{"compound": "surface reaction Ni(CH2CHCH2)2(ads) → Ni(CH2CHCH2)(ads) + CH2CHCH2(ads) on Ni/Si-terminated NiSi(111) with preadsorbed Si at a coverage of 2.6 nm⁻²", "system": "simulation cell of 1.16 nm² in the surface plane", "method": "rev-vdW-DF2", "remark": "this method missed its lab check on clean surfaces' barriers", "activation barrier relative to the adsorbed reactant [eV]": 0.33, "transition-state level on the energy profile, with the gas-phase reactant as zero [eV]": -1.45, "transition-state energy relative to that on the clean surface, both referenced to the gas phase [eV]": 1.15}
{"compound": "α-Ga2O3 (R-3c) with Ce on 1.56% of the Ga sites (6.5×10²⁰ cm⁻³)", "system": "periodic array of neutral dopants, at the undoped r2SCAN lattice, no spin-orbit coupling", "method": "TASK on r2SCAN geometries", "remark": "the same calculation in HSE06 missed its lab check; dopant states pin the Fermi level, so the carrier count is an estimate", "theoretical doped-minus-undoped band gap difference using the host-like band edges [eV]": 0.077}
{"compound": "the reaction Mo((CH3)3CN)2(N(CH3)2)2* + H* → Mo((CH3)3CN)2(N(CH3)2)* + HN(CH3)2* on Mo/Si-terminated tetragonal MoSi2(110)", "method": "rev-vdW-DF2", "remark": "this method missed its lab check", "activation energy relative to the separately adsorbed reactants [eV]": 1.09}
{"compound": "an N dangling bond (backed by two Si) near the interface of Si3N4 on the polar faces of GaN", "system": "2.7 Å into the amorphous Si3N4 from interface 1, the Ga face, (0001), of GaN against Si3N4, total charge 0, reaction: N-H + H′2 → N-H′ + HH′", "method": "HSE06", "remark": "one path at one site in one model; only one step of a longer route, starting from an intermediate; not checked against measurements", "reaction energy, ΔE [eV]": 0.00}